First-principles data

Formula & Space group & Case & Functional & Remark & Result \\
\hline
defect chalcopyrite zinc gallium telluride & - & neutral Ga vacancy (site 1 of 2), 35 atoms/cell & PBE & doubtful: the moment doesn't fit the electron count, so bands are partly filled on this k-mesh & total spin moment per cell 0.763 μB; maximum site-projected spin moment 0.059 μB \\
tetragonal ordered Hf0.25Ti0.25Zr0.5O2 & No. 121 & Nb-on-Hf substitution, 1 of 5 replaced & r²SCAN & - & total spin moment per cell 1 μB \\
hexagonal AlInO3 & No. 194 & Mg-on-Al substitution, 1 of 6 replaced & PBE & - & total spin moment per cell 0.998 μB; maximum site-projected spin moment 0.124 μB \\
monoclinic SnGeSiN4 & No. 6 & Bi-on-Ge substitution (site 2 of 2), 1 of 4 replaced & PBEsol & doubtful & total spin moment per cell 0.166 μB; maximum site-projected spin moment 0.034 μB \\
gold monobromide & - & Te-on-Br substitution in a sheet, dopant: Te, 12.5% & PBEsol & doubtful: the moment doesn't fit the electron count, so bands are partly filled on this k-mesh & total spin moment per cell 0.582 μB; maximum site-projected spin moment 0.185 μB \\
marcasite-type OsAs2 & - & Mn-on-Os substitution, +0.5% (010) epitaxial strain, dopant fraction 1/8 & r²SCAN & - & total spin moment per cell 2.902 μB; maximum site-projected spin moment 2.890 μB \\
ZnTe & I-4m2 & Cl substituting for Te, under +1.2% of biaxial strain in the (001) plane, 25% Cl & PBE & doubtful & total spin moment per cell 0.278 μB; maximum site-projected spin moment 0.023 μB \\
tetragonal YAgCs2Cl6 & No. 139 & Te-on-Cl substitution, 1 of 18 replaced & PBE & - & total spin moment per cell 1 μB; maximum site-projected spin moment 0.896 μB \\
trigonal Zn3CdMg2O6 & No. 156 & F-on-O substitution (site 5 of 6), 1 of 18 replaced & PBE & doubtful & total spin moment per cell 0.124 μB; maximum site-projected spin moment 0.009 μB \\
orthorhombic CoBa2O4 & No. 62 & neutral O vacancy (5-fold site), 28 atoms/cell & PBEsol & not the ground state & total spin moment per cell 18 μB; maximum site-projected spin moment 2.683 μB \\
GaAlN2 & C222 & neutral Al vacancy, under -1.5% of biaxial strain in the (110) plane ({100} on the underlying cubic axes), 32-atom cell & PBE & - & total spin moment per cell 3 μB; maximum site-projected spin moment 0.225 μB \\
InAl3O6 & R3 & Pb substituting for In, 1 in 4 & rSCAN & - & total spin moment per cell 1 μB; maximum site-projected spin moment 0.265 μB \\
hexagonal ordered W0.5Mo0.5S2 & No. 187 & Sb-on-Mo substitution, 1 of 4 replaced & r²SCANh & doubtful & total spin moment per cell 0.500 μB; maximum site-projected spin moment 0.108 μB \\
LaYAlGaO6 & R3 & Cd substituting for Al, 1 in 4 & PBE & - & total spin moment per cell 0.928 μB; maximum site-projected spin moment 0.070 μB \\
trigonal Hg6S3Se2Te & No. 156 & P-on-S substitution (site 3 of 3), dopant: P, 16.7% & PBE & doubtful & total spin moment per cell 0.367 μB; maximum site-projected spin moment 0.051 μB \\
trigonal RbCs5Cl6 & No. 164 & neutral Cs vacancy (site 1 of 3), 36 atoms/cell & PBEsol & - & total spin moment per cell 1 μB; maximum site-projected spin moment 0.117 μB \\
monoclinic Zn2MgO3 & No. 8 & neutral Zn vacancy (site 2 of 4), 24 atoms/cell & LDA & - & total spin moment per cell 1.903 μB; maximum site-projected spin moment 0.306 μB \\
rhodochrosite (manganese(II) carbonate) & No. 167 & neutral O interstitial, 40 atoms/cell & PBE+U & - & total spin moment per cell 0.000 μB; maximum site-projected spin moment 4.688 μB \\
monoclinic chromium(II,III) fluoride & No. 15 & neutral Cr vacancy (4-fold site), 28 atoms/cell & r²SCAN & - & total spin moment per cell 22 μB; maximum site-projected spin moment 3.054 μB \\
trigonal Al5InP6 & No. 156 & C-on-P substitution (site 3 of 6), dopant: C, 4.17% & PW91 & doubtful: the moment doesn't fit the electron count, so bands are partly filled on this k-mesh & total spin moment per cell 0.555 μB; maximum site-projected spin moment 0.090 μB \\
calcite calcium carbonate & No. 167 & Cl-on-O substitution, 1 of 24 replaced & r²SCAN+rVV10 & - & total spin moment per cell 1 μB; maximum site-projected spin moment 0.213 μB \\
orthorhombic iron(III) antimonate & No. 65 & neutral Sb vacancy, 24 atoms/cell & PBEsol & doubtful & total spin moment per cell 0.002 μB; maximum site-projected spin moment 2.527 μB \\
tetragonal magnesium chromite & No. 141 & N-on-O substitution, 1 of 16 replaced & PBEsol & - & total spin moment per cell 1 μB; maximum site-projected spin moment 2.296 μB \\
orthorhombic silicon diphosphide & No. 55 & neutral Si vacancy (site 2 of 2), 48 atoms/cell & PBE+D3 & doubtful: the moment doesn't fit the electron count, so bands are partly filled on this k-mesh & total spin moment per cell 0.666 μB; maximum site-projected spin moment 0.160 μB \\
In2CS & P3m1 & Sn substituting for In (4-fold site), under +1% of biaxial strain in the (0001) plane (on the ordered crystal's own axes), 25% Sn & PBEsol & doubtful & total spin moment per cell 0.282 μB; maximum site-projected spin moment 0.068 μB \\
rhombohedral dichromium triselenide & No. 148 & neutral interstitial O atom, 30 atoms/cell & PBEsol & - & total spin moment per cell 0.041 μB; maximum site-projected spin moment 2.649 μB \\
WMoO6 & Pc & Cl substituting for O (site 3 of 6), 8.33% Cl & PBE & doubtful: the moment doesn't fit the electron count, so bands are partly filled on this k-mesh & total spin moment per cell 0.520 μB; maximum site-projected spin moment 0.156 μB \\
cubic PbTiBa2O6 & No. 225 & neutral Ba vacancy, 30 atoms/cell & PBEsol & doubtful: the moment doesn't fit the electron count, so bands are partly filled on this k-mesh & total spin moment per cell 1.847 μB; maximum site-projected spin moment 0.122 μB \\
trigonal Al2GaYN4 & No. 156 & neutral N vacancy (next to 3 Al and 1 Ga), 32 atoms/cell & revPBE & doubtful & total spin moment per cell 0.273 μB; maximum site-projected spin moment 0.048 μB \\
trigonal ordered Sn0.2Si0.8C & No. 156 & neutral Si vacancy (site 1 of 4), 30 atoms/cell & PBEsol & doubtful: the moment doesn't fit the electron count, so bands are partly filled on this k-mesh & total spin moment per cell 1.002 μB; maximum site-projected spin moment 0.271 μB \\
HfZr3O8 & Pmm2 & V substituting for Zr (site 1 of 2), 1 in 6 & PBEsol & - & total spin moment per cell 0.999 μB; maximum site-projected spin moment 0.931 μB \\
NaIO2F2 & Cmcm & Hg substituting for Na, 1 in 4 & HSE06 & doubtful & total spin moment per cell 1 μB \\